First-principles data

DFT (r2SCAN) run on lutetium trihydride(10-11) slab in P-3c1, top layer 2 H, then H, Lu, LuH₃, Lu, 2 H, H, H, 2 H, Lu and LuH₂ finished: surface energy = 1.16 J/m2
r2SCAN+rVV10 run on neodymium bismuthide(1 1 0) slab in Fm-3m, top layer NdBi, then NdBi finished: surface energy = 1.15 J/m2
DFT (r2SCAN) run on Bi₆RuO₁₂(1 0 -1) slab in P-1, top layer Bi, then O and BiO finished: surface energy = 0.31 J/m2
DFT (r2SCAN) run on LaCu₂Ge₂(1 0 1) slab in I4/mmm, top layer a half layer of La, then Cu finished: surface energy = 1.33 J/m2
r2SCAN+rVV10 run on ordered Mg₀.₅Zn₀.₅Se(1 1 0) slab in Pmc2₁, top layer MgZnSe₂, then MgZnSe₂ finished: surface energy = 0.53 J/m2
DFT (r2SCAN) run on TaNiP(0 0 1) slab in Pnma, top layer Ni, then P finished: surface energy = 2.28 J/m2
r2SCAN+U run on Sr3CaMn2O8 in P4mm, (110) surface, ending in half a plane of O over Sr3CaMn2O4 finished: surface energy = 1.15 J/m2
DFT (r2SCAN) run on Sn4P3 in R-3m, (10-14) surface, ending in Sn over P finished: surface energy = 0.44 J/m2
DFT (r2SCAN) run on Heusler TmAu₂In(1 1 1) slab, top layer a half layer of In, then Au finished: surface energy = 1.08 J/m2
DFT (r2SCAN) run on Hf₂Pd(0 0 1) slab in I4/mmm, top layer a half layer of Pd, then Hf finished: surface energy = 1.77 J/m2
DFT (r2SCAN) run on lanthanum fluoride(0001) slab in P6₃/mmc, top layer F, then LaF finished: surface energy = 0.62 J/m2
DFT (r2SCAN) run on Bi₅Cu₄S₁₀(0 0 1) slab in C2/m, top layer S, then Cu finished: surface energy = 0.37 J/m2
DFT (r2SCAN) run on rubidium hexafluorohafnate(10-10) slab in P-3m1, top layer Rb, then F finished: surface energy = 0.21 J/m2
DFT (r2SCAN) run on NiPdP(10-10) slab in P-62m, top layer Pd, then P finished: surface energy = 1.09 J/m2
DFT (r2SCAN) run on HfVP in Pnma, (210) surface, ending in P over Hf finished: surface energy = 2.13 J/m2
r2SCAN+rVV10 run on BiSnBS₄(0 0 1) slab in P2₁, top layer Bi, then S finished: surface energy = 0.24 J/m2
r2SCAN+rVV10 run on BiAlS3 in P21/c, (001) surface, ending in S over Al finished: surface energy = 0.44 J/m2
DFT (r2SCAN) run on yttrium scandate(1 1 1) slab in Ibca, top layer O, then 2 O finished: surface energy = 1.04 J/m2
r2SCAN+rVV10 run on BiS2 in C2/m, (31-2) surface, ending in S over S and S finished: surface energy = 0.47 J/m2
DFT (r2SCAN) run on C14 NbCo₂(10-10) slab, top layer Nb₂Co, then 2 Co finished: surface energy = 2.60 J/m2
DFT (r2SCAN) run on YBiO₃(0 1 0) slab in Pnma, top layer a half layer of BiO, then O finished: surface energy = 0.80 J/m2
r2SCAN+U run on CoSn₂O₅(1 1 0) slab in Cmcm, top layer 2 O, then O finished: surface energy = 0.90 J/m2
DFT (r2SCAN) run on Zn₂Ge₃O₈(1 1 0) slab in P4₃32, top layer a half layer of Ge₂O₄, then 2 O finished: surface energy = 1.32 J/m2
DFT (r2SCAN) run on RbEr₂Cu₃S₅(1 3 0) slab in Cmcm, top layer Cu, then Rb finished: surface energy = 0.45 J/m2